DFT results

DFT-PBE run on FeAlF₅ (space group Immm) finished: max. atomic moment = 3.32 μ_B, saturation magnetization = 0.00 T, E(lowest non-FM order) − E(FM) = -2 meV per magnetic atom
DFT-r2SCAN run on Li₆NiN₃ (space group P2) finished: max. atomic moment = 1.10 μ_B, saturation magnetization = 0.00 T, E(lowest non-FM order) − E(FM) = -1 meV per magnetic atom